When SrCu2GeS4 (space group I-42m) is calculated with DD-r2SCANH with spin-orbit coupling, the smallest vertical gap relative to the band gap E_g, both from DD-r2SCANH is 0.00 eV.

We ran r2SCAN+rVV10 on ordered Bi₂Se₁.₅S₁.₅ (space group No. 26) and found that its volume per atom is 27 A^3/atom.

We ran r2SCAN on Bi7CoGa16S32 (space group I4) and found that its maximum local moment m_max is 2.29 μ_B and its volume magnetization μ_0M is 0.02 T.

We ran HSE06 on Ba₅O₁₅Ta₄ (space group No. 164) and found that its net magnetic moment μ is 0.0 Bohr magnetons per atom.

When Bi₃In₄Pb (space group No. 140) is calculated with r2SCAN+rVV10, the volume per atom is 29 A^3/atom.

We ran r2SCAN+rVV10 on LaCu2Sb2 (space group Cmcm) and found that its net magnetic moment μ is 0.0 Bohr magnetons per atom.

We ran r2SCAN on a nickel interstitial defect in NTi₆ (space group No. 162) and found that its Ni–host binding energy for a single guest atom is -1.10 eV, its volume change on inserting one Ni atom is 13.6 Å³ and its change in total magnetization of the cell upon insertion of one Ni atom is 0.00 μ_B.

We ran r2SCANh on Ag₁₆Al₈Ga₇InS₃₂ (space group No. 82) and found that its volume per atom is 22 A^3/atom.

When La₃Ni₂Si₃ (space group No. 63) is calculated with r2SCAN, the ρ is 6.07 g/cm3, the energy above the lowest-energy combination of other phases is 53 meV per atom, the cohesive energy E_c is 5.11 eV atom⁻¹ and the electronic density of states at the Fermi level N(E_F) is 0.50 per eV per atom.

We ran r2SCAN on S₃Sr (space group No. 113) and found that its modulus of rigidity (G) is 26 GPa and its Young's modulus E is 64 GPa.

We ran r2SCAN on the (20-1) surface plane of Sc₂Zr (space group No. 12) and found that its specific surface energy is 1.5 J/m2.

When the (001) surface plane of LaNbO₆Te (space group No. 2) is calculated with r2SCAN, the specific surface energy is 0.7 J/m2.

When NaSrHfNbO6 (space group F-43m) is calculated with HSE06, the theoretical smallest direct band-gap energy E_g,dir is 4.00 eV.

We ran r2SCAN+rVV10 on CsH₃Sr (space group No. 221) and found that its volume per atom is 23 A^3/atom.

We ran r2SCAN+rVV10 on Y5W2O12 (space group C2/m) and found that its ρ is 6.69 g/cm3, its energy above the lowest-energy combination of other phases is 17 meV per atom and its cohesive energy E_c is 7.25 eV atom⁻¹.

When BMnY (space group No. 63) is calculated with r2SCAN, the modulus of rigidity (G) is 58 GPa and the Young's modulus E is 138 GPa.

When the (321) surface plane of Pu2C3-type C₃Y₂ is calculated with r2SCAN, the specific surface energy is 1.3 J/m2.

We ran DD-r2SCANH with spin-orbit coupling on Cd3(AsO4)(BO3) (space group Pna21) and found that its theoretical electronic band gap is 4.8 eV.

We ran r2SCAN+rVV10 on ordered CdTe₀.₂S₀.₈ (space group No. 82) and found that its theoretical electronic band gap is 1.4 eV. In experiments on CdTe0.2S0.8 (alloy), the optical gap is 2.0 eV (film, direct allowed transition, Tauc plot).

When Ga₂O₉V₄ (space group No. 165) is calculated with r2SCAN+rVV10, the maximum local moment m_max is 1.48 μ_B, the volume magnetization μ_0M is 0.00 T and the energy of the lowest non-ferromagnetic order relative to the ferromagnetic state is -16 meV per magnetic atom.

We ran r2SCAN+rVV10 on As₃PSi₂Zn₂ (space group No. 5) and found that its volume per atom is 21 A^3/atom.

We ran r2SCAN on O₄PaSr₂ (space group No. 55) and found that its ρ is 6.74 g/cm3, its energy above the lowest-energy combination of other phases is -9 meV per atom and its cohesive energy E_c is 6.44 eV atom⁻¹.

We ran r2SCAN on the (11-1) surface plane of GePt₇Rh₁₆ (space group No. 8) and found that its specific surface energy is 2.3 J/m2.

When the (118) surface plane of ordered Mg₀.₂Zn₀.₈O (space group No. 119) is calculated with r2SCAN+rVV10, the specific surface energy is 1.6 J/m2.